r2SCAN+rVV10 shifted to the HSE06 gap run on Cd(CH4N2S)2(SCN)2 (space group P-1) finished: absorption threshold for vertical transitions at α = 1 μm⁻¹ = 4.80 eV, calculated optical absorption onset relative to E_g = 0.16 eV, absorption threshold for vertical transitions at α = 10 μm⁻¹ = 4.98 eV, coefficient of direct absorption for 589 nm light = 0.00 per μm, photovoltaic efficiency limit of a 0.5 μm film from direct optical transitions = 0.0 %
r2SCAN shifted to the HSE06 gap run on monoclinic Sr2CePuO6 (space group P2_1/c) finished: absorption threshold for vertical transitions at α = 1 μm⁻¹ = 3.25 eV, calculated optical absorption onset relative to E_g = 0.20 eV, absorption threshold for vertical transitions at α = 10 μm⁻¹ = 3.42 eV, coefficient of direct absorption for 589 nm light = 0.00 per μm, photovoltaic efficiency limit of a 0.5 μm film from direct optical transitions = 2.8 %
r2SCAN+U shifted to the HSE06 gap run on Y2NiPtO6 (space group P21/c) finished: absorption threshold for vertical transitions at α = 1 μm⁻¹ = 3.84 eV, calculated optical absorption onset relative to E_g = 0.35 eV, absorption threshold for vertical transitions at α = 10 μm⁻¹ = 4.23 eV, coefficient of direct absorption for 589 nm light = 0.00 per μm, photovoltaic efficiency limit of a 0.5 μm film from direct optical transitions = 0.2 %
r2SCAN shifted to the HSE06 gap run on δ-ZnAu2(CN)4 finished: absorption threshold for vertical transitions at α = 1 μm⁻¹ = 3.72 eV, calculated optical absorption onset relative to E_g = 0.00 eV, absorption threshold for vertical transitions at α = 10 μm⁻¹ = 3.82 eV, coefficient of direct absorption for 589 nm light = 0.00 per μm, photovoltaic efficiency limit of a 0.5 μm film from direct optical transitions = 0.5 %
r2SCAN shifted to the HSE06 gap run on tetragonal SrGaAlS4 (space group P4/nbm) finished: absorption threshold for vertical transitions at α = 1 μm⁻¹ = 4.30 eV, calculated optical absorption onset relative to E_g = 0.55 eV, absorption threshold for vertical transitions at α = 10 μm⁻¹ = 4.67 eV, coefficient of direct absorption for 589 nm light = 0.00 per μm, photovoltaic efficiency limit of a 0.5 μm film from direct optical transitions = 0.0 %
r2SCAN+rVV10 shifted to the HSE06 gap run on Zn2(TeO3)Br2 (space group Pccn) finished: absorption threshold for vertical transitions at α = 1 μm⁻¹ = 4.60 eV, calculated optical absorption onset relative to E_g = 0.05 eV, absorption threshold for vertical transitions at α = 10 μm⁻¹ = 4.67 eV, coefficient of direct absorption for 589 nm light = 0.00 per μm, photovoltaic efficiency limit of a 0.5 μm film from direct optical transitions = 0.0 %
r2SCAN shifted to the HSE06 gap run on rhombohedral RbSr2AtO6 (space group R-3) finished: absorption threshold for vertical transitions at α = 1 μm⁻¹ = 3.50 eV, calculated optical absorption onset relative to E_g = 0.53 eV, absorption threshold for vertical transitions at α = 10 μm⁻¹ = 4.15 eV, coefficient of direct absorption for 589 nm light = 0.00 per μm, photovoltaic efficiency limit of a 0.5 μm film from direct optical transitions = 1.2 %
r2SCAN shifted to the HSE06 gap run on rhombohedral SrTcF6 (space group R-3m) finished: absorption threshold for vertical transitions at α = 1 μm⁻¹ = 5.91 eV, calculated optical absorption onset relative to E_g = 1.60 eV, absorption threshold for vertical transitions at α = 10 μm⁻¹ = 6.97 eV, coefficient of direct absorption for 589 nm light = 0.00 per μm, photovoltaic efficiency limit of a 0.5 μm film from direct optical transitions = 0.0 %
r2SCAN+rVV10 shifted to the HSE06 gap run on triclinic NaBrO2·3H2O (space group P-1) finished: absorption threshold for vertical transitions at α = 1 μm⁻¹ = 4.56 eV, calculated optical absorption onset relative to E_g = 0.70 eV, absorption threshold for vertical transitions at α = 10 μm⁻¹ = 5.99 eV, coefficient of direct absorption for 589 nm light = 0.00 per μm, photovoltaic efficiency limit of a 0.5 μm film from direct optical transitions = 0.0 %
r2SCAN+rVV10 shifted to the HSE06 gap run on Rb5KI6 (space group C2/m) finished: absorption threshold for vertical transitions at α = 1 μm⁻¹ = 4.95 eV, calculated optical absorption onset relative to E_g = 0.02 eV, absorption threshold for vertical transitions at α = 10 μm⁻¹ = 5.79 eV, coefficient of direct absorption for 589 nm light = 0.00 per μm, photovoltaic efficiency limit of a 0.5 μm film from direct optical transitions = 0.0 %
r2SCAN shifted to the HSE06 gap run on Bi2Mo2O7(TeO3)2 (space group P-1) finished: absorption threshold for vertical transitions at α = 1 μm⁻¹ = 3.89 eV, calculated optical absorption onset relative to E_g = 0.08 eV, absorption threshold for vertical transitions at α = 10 μm⁻¹ = 4.03 eV, coefficient of direct absorption for 589 nm light = 0.00 per μm, photovoltaic efficiency limit of a 0.5 μm film from direct optical transitions = 0.1 %
r2SCAN shifted to the HSE06 gap run on rhombohedral YAu3F12 (space group R-3c) finished: absorption threshold for vertical transitions at α = 1 μm⁻¹ = 4.53 eV, calculated optical absorption onset relative to E_g = 0.22 eV, absorption threshold for vertical transitions at α = 10 μm⁻¹ = 5.89 eV, coefficient of direct absorption for 589 nm light = 0.00 per μm, photovoltaic efficiency limit of a 0.5 μm film from direct optical transitions = 0.0 %
r2SCAN+rVV10 shifted to the HSE06 gap run on monoclinic C9H15N9OZn (space group Cc) finished: absorption threshold for vertical transitions at α = 1 μm⁻¹ = 6.01 eV, calculated optical absorption onset relative to E_g = 0.03 eV, absorption threshold for vertical transitions at α = 10 μm⁻¹ = 6.63 eV, coefficient of direct absorption for 589 nm light = 0.00 per μm, photovoltaic efficiency limit of a 0.5 μm film from direct optical transitions = 0.0 %
r2SCAN shifted to the HSE06 gap run on monoclinic K2Y(CO3)(PO4) (space group P2_1/m) finished: absorption threshold for vertical transitions at α = 1 μm⁻¹ = 7.01 eV, calculated optical absorption onset relative to E_g = 0.74 eV, absorption threshold for vertical transitions at α = 10 μm⁻¹ = 7.88 eV, coefficient of direct absorption for 589 nm light = 0.00 per μm, photovoltaic efficiency limit of a 0.5 μm film from direct optical transitions = 0.0 %
r2SCAN shifted to the HSE06 gap run on monoclinic CsRb2Pb2F7 (space group C2/m) finished: absorption threshold for vertical transitions at α = 1 μm⁻¹ = 4.74 eV, calculated optical absorption onset relative to E_g = 0.18 eV, absorption threshold for vertical transitions at α = 10 μm⁻¹ = 5.17 eV, coefficient of direct absorption for 589 nm light = 0.00 per μm, photovoltaic efficiency limit of a 0.5 μm film from direct optical transitions = 0.0 %
r2SCAN shifted to the HSE06 gap run on orthorhombic NaBC4O8 (space group Cmcm) finished: absorption threshold for vertical transitions at α = 1 μm⁻¹ = 5.54 eV, calculated optical absorption onset relative to E_g = 0.13 eV, absorption threshold for vertical transitions at α = 10 μm⁻¹ = 5.84 eV, coefficient of direct absorption for 589 nm light = 0.00 per μm, photovoltaic efficiency limit of a 0.5 μm film from direct optical transitions = 0.0 %